First-principles data

amorphous HfO2 with 6.7 OH per nm², surface Hf atom (bonded to 6 O, and to N of the adsorbate; 3.2 Å below the adsorbate-free surface's top heavy atom) beside intact adsorbed HNEtMe, coverage 0.84 per nm²
functional: r2SCAN ΔSCF on r2SCAN+rVV10 geometries
remark: its lab check passed, but had no case like this; one small patch, and a learned potential made the glass; its calibration, in a metal, may not carry over; less sure for a transition metal in a compound
Hf 4f7/2 BE (vs. E_vac of the adsorbate-free surface, one-point calibration to experiment): 20.74 eV